Simulation summary

According to r2SCAN meta-GGA, an In atom (bonded to 5 O; to 6 O without the defect; 1.98 Å from the defect) at an O vacancy (charge 0; the missing O was bonded to 1 In, 1 Ga and 1 Zn; nearest metals Ga at 1.6 Å, Zn at 1.6 Å, In at 2.0 Å, In at 3.5 Å and Ga at 3.6 Å) in amorphous oxide with a metal composition of In:Ga:Zn = 2:1:2 (remark: such values missed their lab check, which had only other elements; a learned potential made the glass; the sign means little, as η is near 1) has a C_Q(¹¹⁵In) of -173 MHz and an EFG asymmetry parameter η of 0.99.
According to r²SCAN+rVV10, a supported Mo4 cluster on SiO2(101) in the α-cristobalite phase (NH2 density 4.9 nm⁻²) (lowest heaped or upright form) (remark: the surface is metastable, as it has a lower form) has a d_min(Mo-Mo) in the cluster of 2.17 Å, a min. distance to a surface nitrogen atom of 2.26 Å, a qB(cluster) of 0.00 e, a net Hirshfeld spin moment of the cluster of 0.0 μB and a metal–support adhesion energy of the whole cluster, with the free cluster held in its adsorbed shape (positive if bound) of 2.94 eV.
According to ωB97M-V//ωB97X-D3(BJ), the electron-attachment-induced cleavage of vapor-phase HfOBr into neutral HfBr and the atomic oxygen anion (remark: not checked against measurements) has a 0 K thermochemical threshold energy of 5.89 eV.
At the r²SCAN+rVV10 on r²SCAN geometries level, interstitial Co in amorphous SiOCN containing 11% H (charge +1, Fermi level at mid-gap, mean over cells' lowest sites) (remark: not checked against measurements; the glass is a bond-switching model) shows a solution energy referenced to bulk Co of 2.51 eV and an insertion energy relative to an isolated Co atom of -2.38 eV.
At the optB88-vdW//rev-vdW-DF2 level, monoclinic MoOCl3 (molybdenum oxytrichloride) (P21/c) (remark: not checked against measurements; has imaginary modes; open d shells are described poorly without a U) shows an E_form (from solid Mo and O₂ gas and Cl₂ gas) of -1.39 eV atom⁻¹.
According to r²SCAN + T-matrix and Boltzmann transport, substitutional W on the Al site (WAl) in wurtzite aluminum nitride (P63mc) (charge +1, 2 unpaired electrons, no free-carrier scattering, 1e20 defects/cm³) (remark: this method missed its lab check on dopants that give free carriers; the defect's scattering is probably a little low; leaves out scattering by the defect's spin or reorientation) has a lattice thermal conductivity perpendicular to the c axis at 300 K of 106 W/mK and a phonon thermal conductivity parallel to the c-axis at T = 300 K of 111 W/mK.
At the scalar-relativistic r²SCAN level, the Si + Sr system (two neutral atoms in free space) (lowest electronic state found, relative to the separate atoms) (remark: not checked against measurements) shows an interatomic potential energy U(r) at r = 0.5 Å of 1090.5 eV, an interatomic potential energy U(r) at r = 0.6 Å of 613.7 eV, an interatomic potential energy U(r) at r = 0.7 Å of 373.2 eV, an interatomic potential energy U(r) at r = 0.8 Å of 243.4 eV, an interatomic potential energy U(r) at r = 0.9 Å of 165.9 eV and an interatomic potential energy U(r) at r = 1 Å of 114.6 eV.
At the B2GP-PLYP-D3(BJ)//ωB97X-D3(BJ) level, gaseous CoHF (name: fluorohydridocobalt) (remark: not checked against measurements; spin-contaminated) shows an EA_vert of 1.36 eV, an EA (adiabatic) of 1.43 eV and an anion vertical electron detachment energy (VEDE) of 1.48 eV.
According to CCSD(T)//PBE0-D3(BJ), the gas-phase reaction SiH2(NHtBu)2 → Si(NHtBu)2 + H2 has a 298 K reaction enthalpy of 127.3 kJ mol⁻¹.
According to r²SCAN+rVV10 on rescaled r²SCAN geometries, the H interstitial (H_i) in cubic ScAl (Pm-3m) (under 1 bar of H2, if no compound forms) (remark: not checked against measurements) has a log10 of the hydrogen solubility (atoms per host atom) at 100 °C of -5.3, a log10 of the hydrogen solubility (atoms per host atom) at 400 °C of -4.3 and a log10 of the hydrogen solubility (atoms per host atom) at 800 °C of -3.8.
At the LC-ωPBE-D3(BJ)/SMD//B3LYP-D4 with no outer waters level, the aqueous conversion of [TiO(CHO2)(OH)(H2O)3] (distorted octahedral, singlet, ligand bound by 1 carboxyl O) to [TiO(CHO2)(OH)(H2O)2] (square pyramidal, singlet, ligand bound by 1 carboxyl O) (balanced by liquid water; ligand, in any protonation state: formate) (remark: not checked against measurements) shows a Gibbs energy change under standard-state conditions at 25 °C of -4.3 kJ mol⁻¹.
According to r2SCAN meta-GGA, the B interstitial (B_i) in zinc blende Si0.5Ge0.5 (an ordered alloy, net spin 1 μB at charge 0 and 0 μB at charge -1, in a metastable form at charge -1) (remark: one charge is never the lowest (negative U); a lower electronic state was found; such energies were too low in their lab check) has a vertical photoionization energy for electron emission from charge state -1 of 0.29 eV and a vertical emission energy for radiative capture of a hole by the defect in charge state -1 of 0.48 eV.
According to harmonic transition-state theory on RPBE//rev-vdW-DF2, dissociation of adsorbed CO2 into CO* and O* on Si-terminated NiSi2(111) (remark: the reactant is unbound in this method, so this means little) has a log10 of the forward rate constant in s⁻¹ at 200 °C of 9.3, a log10 of the forward rate constant in s⁻¹ at 300 °C of 10.3 and a log10 of the forward rate constant in s⁻¹ at 400 °C of 10.9.
At the ωB97M-V//ωB97X-D3(BJ) level, the electron-induced dipolar dissociation of gaseous C2H5Br into H⁻ and rearranged CH2BrCH2⁺ (parent molecule: bromoethane) (remark: not checked against measurements) shows a 0 K thermochemical threshold energy of 11.02 eV.
According to HSE06-D3(BJ)//r²SCAN+rVV10, the reaction [C6H5N]H* + MoO2Cl2 → [C6H5N]MoO2Cl* + HCl at a full inhibitor layer of aniline (bound by aniline + OH* → C6H6N* + H2O; 2.7 per nm²), less one molecule per cell, on a-MoO3 with 4.1 OH/nm² (Mo native oxide model) (1.46 nm² cell) (remark: not checked against measurements; a structure isn't fully relaxed; from a constrained structure, not a true saddle; one patch of a glass that a learned potential made) has an apparent barrier (transition state vs. separated reactants) of 0.52 eV and an activation energy from the adsorbed state of 1.65 eV.
At the ωB97M-V//ωB97X-D3(BJ) level, the gas-phase dissociative electron attachment e⁻ + Si(NsBu2) → Si⁻ + NsBu2 (remark: not checked against measurements) shows a 0 K thermochemical threshold energy of 2.52 eV.
At the DFT (PBEsol) level, Cu(100)-supported Bi2 cluster (lowest form found, unreacted with the surface) (remark: the same calculation in r2SCAN+rVV10 missed its lab check) shows an energy released per atom when isolated adatoms aggregate into the cluster (positive if exothermic) of 0.12 eV, an adatom detachment energy (one atom, final state an isolated adatom) of 0.23 eV and a mean adsorption energy per atom relative to free atoms (positive = exothermic) of 3.78 eV.
According to HSE06 ΔSCF on r²SCAN+rVV10 geometries, a Pt atom (bonded to 4 C, and to Si of the surface) of intact adsorbed Pt(MeCp)Me3 on Si(100)-p(2×2) (clean, buckled dimers) (coverage 0.85 per nm²) (remark: its lab check passed, but had no case like this; partly dissociated, with a bond stretched by over 18%; its calibration, in a metal, may not carry over; at best metastable, as a reacted form is lower; less sure, as electrons probably drifted into a level that the hole pulls down; less sure for a transition metal in a compound) has a Pt 4f7/2 core-level binding energy (CLBE, from the surface's pre-adsorption vacuum level, aligned to one measured peak) of 78.53 eV.
According to r²SCAN on r²SCAN+rVV10 geometries, a C atom (in C5H5; bonded to H and 2 C, and to Rh of the surface; one of 5 alike) of the adsorbed product of the step RuCp2 → Ru(C5H5)* + C5H5* on Rh(111) (clean surface) (coverage 1.01 per nm²) (remark: the product may have lower forms) has a net Bader charge of the carbon atom in the ground state of -0.09 e, an atoms-in-molecules (AIM) charge on C with the core vacancy present and its charge counted of -1.17 e, a number of electrons gained by the adsorbate on core-hole formation from Bader analysis, which overestimates the charge transfer of 0.87 and a range of initial-state C 1s core-level shifts among like atoms (max − min) of 0.32 eV.
According to r2SCAN meta-GGA, the Si atom at the [1-210]-axis symmetric tilt grain boundary on the (10-11) plane of hcp Ru (substituting on the most open Ru site, one solute atom per 0.66 nm²) (remark: this method missed its lab check) has a segregation energy from substitutional solution in bulk ruthenium (negative when the solute is bound) of 0.21 eV.
At the scalar-relativistic r²SCAN level, the Fe + Ni system (two neutral atoms in free space) (lowest electronic state found, classical scattering by the repulsive part of the potential, Ni striking Fe at rest, by laboratory energy) (remark: not checked against measurements) shows an elastic stopping cross section at 205 eV of 316 eV Å², an elastic stopping cross section at 615 eV of 592 eV Å², an elastic stopping cross section at 2051 eV of 1070 eV Å² and an elastic stopping cross section at 6153 eV of 1720 eV Å².
At the rev-vdW-DF2 level, monoclinic Zr7P4 (C2/m) (remark: not checked against measurements) shows an E_form (from solid Zr and black phosphorus) of -1.22 eV atom⁻¹.
At the ωB97M(2)//PBE0-D3(BJ) level, the gas-phase reaction Zr(OSiMe3)4 → Zr(OSiMe3)3 + OSiMe3 (remark: not checked against measurements) shows a BDE at 298 K of 566.6 kJ mol⁻¹.
According to r2SCAN meta-GGA, substitutional Cd on the Ga site neighboring the H interstitial (Cd_Ga–H_i) in cubic gallium(III) phosphide (charge 0, C3v symmetry) has a bond length r(H–P) at the defect centre (64-site cell, one-point Brillouin-zone sampling) of 1.398 Å and a total spin moment m_spin of 0 μB.
At the PBE0-D3(BJ)//ωB97X-D3(BJ) level, F atom elimination from InF(OH)2 upon gas-phase electron capture to leave the In(OH)2⁻ anion (remark: not checked against measurements) shows a 0 K thermochemical threshold energy of 2.14 eV.
At the harmonic transition-state theory on RPBE//rev-vdW-DF2 level, the reaction Al(C2H5)(Cp)* → Al(Cp)* + C2H5* on Al/Ir-terminated IrAl(110) (remark: no saddle, as the path falls straight to the products) shows a log10 of the forward rate constant in s⁻¹ at 200 °C of 3.5, a log10 of the forward rate constant in s⁻¹ at 300 °C of 5.3, a log10 of the forward rate constant in s⁻¹ at 400 °C of 6.6 and a base-10 logarithm of the per-site reverse rate constant in s⁻¹ at 300 °C and unit coverages of 2.8.
At the r2SCAN meta-GGA level, V_O near the SiO2/GaN interface on the polar faces of GaN (1.2 Å into the amorphous SiO2 from interface 1, the Ga face, (0001), of GaN against SiO2, total charge +1, reaction: H in the O vacancy → the vacancy + H on a nearby anion) (remark: one path at one site in one model; the products have a lower arrangement; only H's modes are counted; not checked against measurements) shows a ZPE correction to the forward barrier (H) of -0.072 eV, a ZPE correction to Ea,fwd with D in place of H of -0.051 eV, a change in reverse barrier height due to zero-point energy, H case of -0.176 eV, a zero-point energy correction to the reverse barrier for deuterium of -0.124 eV, a ΔZPE of reaction for H of 0.104 eV and a ZPE(final state) − ZPE(initial state), D isotope of 0.074 eV.
According to r2SCAN meta-GGA, an O atom (bonded to 1 In and 2 Ga at 1.81 to 2.12 Å) in amorphous oxide with a metal composition of In:Ga:Zn = 2:2:1 (defect-free, quenched sample 2) (remark: such values missed their lab check; a learned potential made the glass) has an electric quadrupole coupling constant C_Q of the O-17 nucleus of -4.22 MHz and an EFG asymmetry parameter η of 0.85.
According to ωB97M-V/SMD//B3LYP-D4 with no outer waters, [SiF5(H2O)]⁻ dissolved in water (octahedral, singlet) has an E_HOMO of -11.867 eV, a LUMO level (possibly a diffuse orbital) of 0.848 eV, a continuum solvation free energy ΔG_solv of -295.7 kJ mol⁻¹ and an electric dipole moment with respect to the center of mass of 7.63 D.
According to LAK + Boltzmann transport with a constant mean free path, orthorhombic NiGe2 (nickel digermanide) (Cmce) (r2SCAN structure, axes c < b < a) (remark: the same calculation in r2SCAN missed its lab check) has an ordinary Hall coefficient R0 at 295 K in a weak field parallel to a (negative for electron-like carriers) of 4.57 ×10⁻¹⁰ m³/C, an ordinary Hall coefficient R0 at 295 K in a weak field parallel to b (negative for electron-like carriers) of -1.68 ×10⁻¹⁰ m³/C, an ordinary Hall coefficient R0 in the low-field limit (T = 295 K, H ∥ c, negative for electrons) of -2.29 ×10⁻¹⁰ m³/C and an orientationally averaged weak-field ordinary Hall coefficient at 295 K of 0.200 ×10⁻¹⁰ m³/C.
According to r²SCAN ΔSCF on r²SCAN+rVV10 geometries, an N atom (bonded to 2 C, and to Hf of the surface) of intact adsorbed pyridine on bare monoclinic HfO2(-111) (coverage 0.76 per nm²) (remark: its lab check passed, but had no case like this) has a N 1s core-level binding energy (CLBE, from the surface's pre-adsorption vacuum level, aligned to one measured peak) of 405.30 eV.
According to r2SCAN meta-GGA, GaN (wurtzite), Li content 12.5% and Zr content 25% of cation sites (stress-free, one quasi-random Ga30Zr12Li6N48 cell, single domain) (remark: not checked against measurements) has an elastic constant C11 of 248 GPa, an elastic constant C12 of 117 GPa, an elastic constant C13 of 103 GPa, an elastic constant C33 of 166 GPa and an elastic constant C44 of 73 GPa.